Computed values

With GGA-PBE, we obtain for orthorhombic AlPtCa in Pnma a formation energy of -0.96 eV per atom.
Calculations on cubic VTaSr₂O₆ in Fm3̄m with r²SCAN yield a largest atomic moment of 1.40 μB, a magnetisation of 0.00 T, a size of the spin polarisation at Fermi level of 0.0 % and a lead of parallel spins over the best other order of -32 meV per magnetic atom.
Calculations on B1 CsH with r2SCAN+rVV10 yield a net magnetic moment of 0.00 μB per atom.
Calculations on monoclinic RhAl₃O₆ in Cm with r2SCAN+rVV10 yield a volume of 9.9 Å³ per atom.
With r2SCAN+rVV10, we obtain for Rb2RuTaO6 in Imm2 a spin polarisation of a current along its best direction of 0.0 %, a largest altermagnetic splitting of 0.00 eV, a mean altermagnetic splitting of 0.000 eV and a lead of the best altermagnetic order over the best other of -6.1 meV per magnetic atom.
With GGA-PBE, we obtain for cubic BiLi₂K in Fm3̄m a volume of 25.1 Å³ per atom.
With r2SCAN+U fit to orders, we obtain for orthorhombic MnNdO₃ a magnon bandwidth by the fit to orders of 72 meV, a Curie-Weiss temperature by the fit to orders of 265 K and a spin-wave stiffness by the fit to orders of 63 meV Å². In experiments on it, the Curie-Weiss temperature is 45 K (Curie-Weiss fit 300-750 K).
With r²SCAN, we obtain for AuTaCl7 in P1 a formation energy of -1.18 eV per atom.
Calculations on tetragonal V₂CoO₄ in I4₁/amd with r2SCAN+U+rVV10 yield a formation energy of -2.21 eV per atom.
Calculations on tetragonal TaCuBa₃N₄ in P4/nmm with r²SCAN yield a volume of 19.6 Å³ per atom.
With r2SCAN with spin-orbit coupling, we obtain for orthorhombic PtNaRbAs₂ in Cmme a band gap with spin-orbit coupling in r2SCAN of 1.25 eV.
Calculations on tetragonal Tc₂NaAs₂ in I4/mmm with r²SCAN yield a density of 6.10 g/cm³, an energy above competing phases of 89 meV/atom, a cohesive energy of 4.13 eV/atom and a states at Fermi level of 0.50 per eV per atom.